Computed values

At the HSE06-D3(BJ) on r²SCAN+rVV10 geometries level, a bilayer of boron phosphide on MoSSe (S-Mo-Se from the bottom) in AbA Ba stacking (bottom-up stacking notation, uppercase anions, strained into a commensurate 1×1 cell) (remark: not checked against measurements) shows an electrostatic potential step (vacuum above minus below) of 859.6 mV. According to rev-vdW-DF2, N2O* → N2* + O* on Ru(0001) precovered with 5.9 Cl/nm² (surface cell area 1.02 nm²) (remark: this method missed its lab check on clean surfaces' barriers; the saddle is mainly another motion than the bond's breaking) has an activation barrier from the adsorbed reactant of 0.76 eV, a reverse activation barrier from the separately adsorbed products of 3.67 eV, an energy of the transition state relative to the gas-phase reactant of 0.05 eV and an energy of the transition state less that on the clean surface, both relative to the gas of 1.26 eV. At the PBEsol on r²SCAN geometries level, an excess Au atom in non-crystalline HfO2 (charge q = -1, E_F − E_VBM = E_g/2, mean of the per-cell minimum-energy sites) (remark: not checked against measurements; a learned potential made the glass; the glass settled further in some cells) shows a solution energy (against bulk Au) of 2.34 eV and a solution energy (against a free Au atom) of -1.40 eV. At the RPBE//rev-vdW-DF2 level, the reaction Co(CH2CHCH2)(CO)3(g) + 4 SiH3Cl(g) → CoSi2(s) + 2 SiCl2(g) + 3/2 C2H2(g) + 3 CO(g) + 7 H2(g) (remark: this method missed its lab check, putting depositions too far uphill) shows an electronic reaction energy of 6.65 eV, a reaction free energy with each gas at 1 bar (200 °C) of 0.69 eV, a reaction free energy with each gas at 1 bar (300 °C) of -0.39 eV and a reaction free energy with each gas at 1 bar (400 °C) of -1.48 eV. At the DD-r²SCAN level, S on N's site next to a vacancy of Ga in wurtzite GaN (P63mc) (net spin 2 μB at charge 0 and 1 μB at charge -1) (remark: such values missed their lab check) shows a relaxation energy (charge 0, from the geometry of charge -1) of 0.62 eV, a Huang Rhys factor (charge 0, from the geometry of charge -1) of 14, an effective phonon energy (charge 0, along the 0/-1 configuration coordinate) of 38 meV, a relaxation energy (charge -1, from the geometry of charge 0) of 0.66 eV, a Huang Rhys factor (charge -1, from the geometry of charge 0) of 14 and an effective phonon energy (charge -1, along the 0/-1 configuration coordinate) of 41 meV. At the r²SCAN molecular dynamics level, the recoil ejection of F from the surface of pristine Al(111) after an uptake of 4.8 F atoms nm⁻² (0.83 nm² slab at 0 K, outermost F with 1 bond to substrate Al, launched at 8.143 eV along the outward normal, single run) shows a force pulling the F back (at 6.19 fs) of 4.73 eV/Å, a force pulling the F back (at 13.65 fs) of 3.58 eV/Å, a force pulling the F back (at 21.34 fs) of 2.60 eV/Å, a force pulling the F back (at 32.72 fs) of 1.03 eV/Å, a force pulling the F back (at 46.11 fs) of 0.40 eV/Å and a force pulling the F back (at 58.33 fs) of 0.24 eV/Å. At the harmonic transition-state theory on rev-vdW-DF2 level, the reaction HCHO* → CH2* + O* on Ir(111) precovered with 2.9 PF3 per nm² (1.03 nm² cell) (remark: this method missed its lab check on clean surfaces' barriers; any barrier to entering the layer is left out) shows a log10 of the reaction probability per collision from the gas (300 °C, if the layer doesn't block it) of -4.1. According to LAK on r²SCAN+rVV10 geometries, 2H-MoTe2 (P63/mmc) substitutionally doped with iodine to 2.6×10²⁰ cm⁻³ (1% of the tellurium sites) (layered bulk, neutral dopants in a periodic supercell, undoped r2SCAN+rVV10 lattice parameters, without SOC) (remark: not checked against measurements) has a band velocity relative to the undoped band's (corrected for the array's band folding, at the Fermi surface) of 1.01, a spectral weight kept by the unfolded band (at the Fermi surface) of 96 %, a share of the band on I (at the Fermi surface) of 0.3 % and a share of the band on the replaced atom before doping (at the Fermi surface) of 0.2 %. At the LAK on r²SCAN geometries level, an O atom (bonded to 1 Ga and 3 Zn; 2.13 Å from the defect) at interstitial H (charge +1; as a hydroxyl; nearest metals Zn at 2.4 Å, Ga at 2.5 Å, Ga at 2.5 Å, In at 2.7 Å and In at 2.8 Å) in amorphous In-Ga-Zn oxide (In:Ga:Zn = 1:4:1) (remark: such values missed their lab check; a learned potential made the glass; the sign means little, as η is near 1) shows a quadrupole coupling C_Q of ¹⁷O of -2.52 MHz. At the rev-vdW-DF2 level, the band of the O-H stretch of weakly hydrogen-bonded OH bonded to Si (the higher in wavenumber of 2 such; 2 modes per cell) at the reacting site before the step Ge-O-H* + HfCl4 → Ge-O-HfCl3* + HCl (earlier: GeCl4 binds at O-H and loses Cl as HCl, then H2O replaces the grafted group's Cl with OH, releasing HCl (three times)) on α-cristobalite SiO2(101) with 4.9 single silanols per nm² (1.6 nm² cell) (remark: such values missed their lab check in r2SCAN+rVV10) shows a harmonic wavenumber (intensity-weighted mean) of 3626 cm-1. According to RPBE on rescaled r²SCAN geometries, H at a vacancy trap on the Ti sublattice of hexagonal Ti5Si3 (P63/mcm) (ground-state Ti vacancy site, 5 Ti around H, vacancy formation counted, H referenced to gas-phase H2, removed Ti to the element) (remark: not checked against measurements; a site further from the vacancy may bind it more) has a solution energy (without zero-point energy) of 2.69 eV and a solution energy (with zero-point energy from r2SCAN) of 2.70 eV. According to r²SCAN on HSE06 geometries, Fe on B's site in BN (F-43m) (charge -1, spin 2, about D2d symmetry, nucleus: B with 4 N at 1.50 to 1.59 Å, 2.6 Å from the atom with the most spin, mean of 8 alike) (remark: in a test radical the isotropic part was over 25% off the all-electron value) has an isotropic ¹¹B hyperfine coupling a of 0.66 MHz and an axial ¹¹B hyperfine coupling b (A∥ = a + 2b) of 1.23 MHz. According to hybrid DFT (HSE06), V_O–H complex near the a-La2O3/a-SiO2 interface (distance from interface 1 into the amorphous La2O3: 2.4 Å) (remark: one site in one model; a lower structure may be missing; the passivant doesn't stay bonded at the defect; an unsure charge correction; its depth differs with its charge; includes a wider rearrangement of the stack; not checked against measurements) has a binding energy (positive if bound) relative to interstitial H 5.5 Å into the amorphous La2O3 (Fermi level at mid-gap of amorphous La2O3) of 0.23 eV. According to LDA on r²SCAN+rVV10 geometries, a free-standing (011) slab of polar orthorhombic (Pca21) ZrO2 with 6 cation layers (polar axis [001], no adsorbates) (remark: not checked against measurements) has an energy of the crystal that it was cut from relative to the bulk monoclinic (P21/c) phase of 40.1 meV per cation. At the TASK on r²SCAN geometries level, Zn2SnO4 (P4122), with 6.25% of Zn replaced by W (1.5 × 10^21 cm^-3) (periodic supercell, dopant charge state q = 0, site next to 6 O, undoped r2SCAN cell parameters, site point group 2, SOC not included) (remark: not checked against measurements) shows a shift on doping of the lowest level into which the conduction band edge splits (majority spin) of -0.484 eV, a spectral weight of the lowest level into which the conduction band edge splits (majority spin) of 14 %, a shift on doping of the second-lowest level into which the conduction band edge splits (majority spin) of -0.075 eV and a spectral weight of the second-lowest level into which the conduction band edge splits (majority spin) of 84 %. At the r²SCAN+rVV10 level, the reaction Ge-Ge + HF → Ge-F + H-Ge of one molecule with one Ge-Ge bond in GeSe with an amorphous structure (IS with molecule adjacent, typical 2.5 Å Ge–Ge bond with attacked Ge (2 Se, 2 Ge) and leaving Ge (2 Se, 2 Ge, angles to the bond 92°, 99°, 144°)) (remark: a learned potential made the glass) shows a Bader charge of the attacked Ge of 0.53 e, a Bader charge of the leaving Ge of 0.52 e, a Bader charge of the molecule's F of -0.80 e and a Bader charge of the transferred H of 0.69 e.